First-principles data

At the ωB97X-D3(BJ) level, the gas-phase reaction WCl5 + Si(OH)(NH2)3 → W(OSi(NH2)3)Cl4 + HCl (second reactant: a molecular model of a silanol on nitride; surface modeled: silicon nitride) shows an entropy of activation at 298 K with respect to the free reactants (doublet channel, 1 bar standard state) of -178.3 J/(mol K) and a ZPE(TS) − ΣZPE(isolated reactants) for the doublet path of -11.3 kJ mol⁻¹.
At the binary-encounter-Bethe (BEB) theory on Hartree-Fock orbitals with an ωB97M-V threshold level, gaseous Ir(thd)(CO) (name: carbonyl(2,2,6,6-tetramethyl-3,5-heptanedionato)iridium) (remark: not checked against measurements; Hartree-Fock's electronic state may differ from DFT's) shows a peak total electron-impact ionisation cross-section of 37.2 Å² and an energy of the electron-impact ionisation cross-section maximum of 80 eV.